[DFT (r2SCAN)] YTi4N6 (Cmcm, no. 63): V/N = 10.5 A^3/atom